Simulation summary

At the HSE06 level, the (110) surface of alpha-Rb2Te (space group Pnma) (9.4 Å film) shows a computed minimum direct band gap of 2.231 eV. At the HSE06 level, tetragonal AgNaC₂(110) surface (space group P4/mmm, no. 123) (7.9 Å slab) shows a computed minimum direct band gap of 3.181 eV. At the HSE06+D3(BJ) level, orthorhombic silver(I) tricyanomethanide (space group Ima2, no. 46) shows a computed minimum direct band gap of 4.737 eV and a reciprocal of the direction-averaged inverse hole effective mass of 2.079 m₀. According to HSE06, orthorhombic Ba₅P₄(001) surface (space group Cmce, no. 64) (4.2 Å slab) has a computed minimum direct band gap of 0.923 eV. According to HSE06, an atomically thin sheet of triclinic In₂SiS₃ (space group P1̄, no. 2) (1L) has a computed minimum direct band gap of 3.016 eV and a reciprocal of the direction-averaged inverse hole effective mass of 1.923 m₀. At the HSE06 level, orthorhombic RuSbP (space group Pmn2₁, no. 31) shows a computed minimum direct band gap of 1.346 eV and a reciprocal of the direction-averaged inverse hole effective mass of 0.666 m₀. At the PBEsol level, orthorhombic ZnHgMgS₃ (space group Imm2, no. 44) shows a computed minimum direct band gap of 1.186 eV. At the HSE06 level, the (100) surface of HgTlCl (space group P4/nmm) (8.7 Å film) shows a computed minimum direct band gap of 2.522 eV. According to HSE06+D3, orthorhombic AuAsTe (space group Pca2₁, no. 29) has a computed minimum direct band gap of 0.766 eV. According to PBEsol, cubic cesium hexafluorotitanate(IV) (space group Fm3̄m, no. 225) has a computed minimum direct band gap of 5.209 eV. In the lab, bulk BaAl2S4 (cubic, Pa-3) shows a band gap of 4.1 eV. According to r²SCAN, tetragonal barium aluminum sulfide(100) surface (space group I422, no. 97) (3.8 Å slab) has a computed minimum direct band gap of 3.484 eV. According to r²SCAN+rVV10, the (110) surface of Ca2Nb2O7 (space group C2/m) (10.9 Å film) has a computed minimum direct band gap of 4.423 eV.